Computed values

clean Si(001) 2×1, reaction H2S(g) → SH* + H* (dissociative adsorption) at the two atoms of one dimer (bare Si and bare Si), lateral cell area of 2.36 nm² | transition-state theory on rev-vdW-DF2//r2SCAN+rVV10 (remark: r2SCAN+rVV10 missed its lab check on barriers) | lg(k/s⁻¹), adsorbed state → TS, at 400 °C 11.5 | lg(k/s⁻¹), adsorbed state → TS, at 600 °C 11.7 | lg(k/s⁻¹), adsorbed state → TS, at 800 °C 11.9 | lg(k/s⁻¹), adsorbed state → TS, at 1000 °C 12.0
amorphous SiO2 with a surface OH density of 4.1 nm⁻², etch step (*O)2Si(OH)2 + H2O(g) + H2O(g) → (*O)Si(OH)3 + *OH + H2O(g) (H2O breaking the Si-O back bond, with a second H2O as the proton's relay; once the site has reacted with 1 H2O), Si site with initial Si-O bond lengths of 1.61, 1.63, 1.63 and 1.63 Å, cleavage of the 1.63 Å bond, 1.45 nm² surface cell | transition-state theory on HSE06-D3(BJ)//r2SCAN+rVV10 with a CCSD(T) cluster correction (remark: r2SCAN+rVV10 missed its lab check on barriers; a barrierless path may exist; one patch of a glass that a learned potential made; one site of one small amorphous model; the surface is metastable, as it has a lower form) | log₁₀[k(25 °C)/s⁻¹] for reaction from the adsorbed complex -13.4 | log₁₀[k(250 °C)/s⁻¹] for reaction from the adsorbed complex -2.4 | log₁₀[k(600 °C)/s⁻¹] for reaction from the adsorbed complex 3.5
otherwise clean Si(001)-2×1 with one Ge atom in the nearest like top site not bonded to the site, reaction H* + H* → H2(g) (recombinative desorption) at neighbouring atoms of two dimers in one row (Si-H and Si-H), lateral cell area of 2.36 nm² | transition-state theory on r2SCAN+rVV10 (remark: this method missed its lab check on barriers; a bare dimer is flat rather than buckled in some state) | log10 k (k in s⁻¹) at 400 °C -2.5 | log10 k (k in s⁻¹) at 600 °C 1.3 | log10 k (k in s⁻¹) at 800 °C 3.7 | log10 k (k in s⁻¹) at 1000 °C 5.3